First-principles data

r2SCAN gives W_i in baddeleyite-type hafnium oxide (charge 0) (remark: the ground state's spin is unsure) a ⟨q_Bader⟩ over 2 O atoms at 2.1 Å from the defect centre of -1.27 e, a ⟨q_Bader⟩ over 3 O atoms at 2.2 Å from the defect centre of -1.32 e, an O Bader charge (one atom, 2.3 Å from the defect center) of -1.32 e, a ⟨q_Bader⟩ over 2 Hf atoms at 2.6 Å from the defect centre of 2.38 e, a Bader charge of one Hf atom 2.8 Å from the defect center (lower value of the 2 types at that distance) of 2.45 e and a partial charge q from Bader analysis of one Hf atom 2.8 Å away from the defect center, the higher in signed value of 2 types there of 2.52 e.